First-principles data

ωB97M-V/SMD//B3LYP-D4 gives the reaction of the HF₂⁻ anion with SiF₃–OSi(OH)₃ (model compound for SiO₂) that cleaves the Si–O linkage in water (no additional explicit H2O molecules, 1 mol/L etchant, associative route) (remark: this method missed its lab check; with so few waters the barrier may be far off) a Gibbs energy barrier at 25 °C (largest rise from the reactants or any minimum reached first) of 55.4 kJ/mol, a log10 of the Eyring rate per bond in s⁻¹ (25 °C, 1 mol/L of etchant) of 3.1 and a log10 of the second-order Eyring rate constant per bond in L mol⁻¹ s⁻¹ (25 °C, dilute limit) of 8.8.
DLPNO-CCSD(T)/CBS//B3LYP-D4 plus ωB97M-V/SMD solvation gives oxidation by aqueous HO₂⁻ of the Si–H bond in silicon modeled as a Si(SiH₃)₃–H cluster (multistep oxidation in 1 M etchant with 2 extra explicit solvent waters) (remark: this method missed its lab check) a Gibbs energy of the reactant complex relative to the separated reactants (25 °C) of 33.4 kJ/mol, a Gibbs energy of the first transition state relative to the separated reactants (Si-O forms, 25 °C) of 40.9 kJ/mol, a Gibbs energy of the intermediate relative to the separated reactants (adduct, 25 °C) of 35.9 kJ/mol, a Gibbs energy of the second transition state relative to the separated reactants (H-O forms, Si-H breaks, O-O breaks and H transfer, 25 °C) of 83.5 kJ/mol and a Gibbs energy of the product complex relative to the separated reactants (25 °C) of -415.5 kJ/mol.
transition-state theory on r²SCAN+rVV10 predicts that one N2 molecule in glassy As₂Se₃ (bottleneck geometry for a single cell: centre to nearest atom of the empty glass 2.44 Å, shortest guest–glass separation N···Se 2.86 Å) (remark: not checked against measurements; a learned potential made the glass; the top is approximate, as no saddle converged; uncertain by an order of magnitude or more; a real film may be far more permeable) has a log10 of the permeability in mol/(m s Pa) (that cell's, dilute gas, 25 °C) of -26.6, a log10 of the permeability in mol/(m s Pa) (that cell's, dilute gas, 200 °C) of -22.2 and a log10 of the permeability in mol/(m s Pa) (that cell's, dilute gas, 400 °C) of -20.0.
HSE06-D3(BJ)//r²SCAN+rVV10 with a CCSD(T) cluster correction gives the etch step (*Si)Ge(OH)3 + H(g) → *Si• + GeH(OH)3(g) (H• breaking the last Ge-Si back bond, from the Ge side) on H-covered Si(111) with one adatom bound to each topmost Si (1.15 nm² supercell) (remark: this method missed its lab check on barriers; for an etchant aimed at that atom, though a free one may go elsewhere; no saddle was found; semilocal DFT tends to lower or remove radicals' barriers) an overall barrier (largest rise from any state to a later one, desorption included) of 0.33 eV.
r²SCAN on PBEsol geometries gives Mo randomly substituted for Ta in Ta [Im3̄m, no. 229] (c = 12.0/100 per lattice site) a density of states at the Fermi level of 1.1 states/(eV atom).
PBEsol on HSE06 geometries gives V_O-Hᵢ in hexagonal La₂O₃ (charge -3, spin 1, on the O site with 4 La at a mean 2.39 Å, about C3v symmetry, nucleus: La with 1 H at 2.29 Å and 6 O at 2.39 to 3.01 Å, with the most spin, mean of 3 alike) (remark: not fully relaxed) a net spin on the atom (in its Voronoi cell) of 0.192 electrons.
DFT-HSE06 gives H interstitial in low-density amorphous InGaZnO₄ (4.75 g/cm³) (sample-averaged, E_F = CBM, ½H₂ reference) (remark: a learned potential made the glass; the activation energy is too high, to judge by measurements) a lowest formation energy plus long-range migration barrier (charge +1) of 0.49 eV.
rev-vdW-DF2//r²SCAN+rVV10 predicts that the etch step (*O)SiF3 + H(g) → *O• + SiHF3(g) (H• breaking the last Si-O back bond, from the Si side; once the site has reacted with 1 HF) on hydroxylated (0001) surface of α-quartz SiO₂ with 9.7 geminal Si-OH groups per nm² (1.44 nm² supercell) (remark: not checked against measurements) has an adsorption energy before reaction (negative if bound) of -0.05 eV, a reaction energy (from the separated reactants to the separated products) of 1.71 eV, a reaction energy (from the separated reactants to the adsorbed products, before desorption) of 1.35 eV and a desorption energy of the gaseous product of 0.36 eV.